1. Mn₂PbAl (#123), lattice fixed to that of Mn₂GaAl: optB86b-vdW net magnetic moment μ 0.63 μ_B/atom